[r²SCAN] a Ga dangling bond (backed by two As and one O) near the interface of Al2O3 on cation-terminated In0.5Ga0.5As(001), 0.5 Å into the In0.5Ga0.5As from interface 1, the upper cation-terminated (001) face of In0.5Ga0.5As against Al2O3, total charge 0, reaction: among the atoms of Ga-H + HCl, a step that breaks Cl-H and forms In-Cl, Al-O and H-H (remark: one path at one site in one model; the H2 is bound to the site; the start is hardly a minimum; not checked against measurements): IS energy vs. isolated neutral passivated site + HCl(g) = -0.03 eV